Simulation summary

crystal, symmetry, system, theory, remark, ω_max(Γ) [1/cm]
Zn₃Hg₃Se₂S₄, No. 8, -, GGA-PBEsol, without LO-TO splitting, 316
Ba₃LaO₄, No. 12, (001)-plane biaxial strain: -4.5%, GGA-PBEsol, without LO-TO splitting, 398